{"compound": "AcScTeO6", "space_group": "P312", "method": "WC", "computed band gap Eg [eV]": 3.02}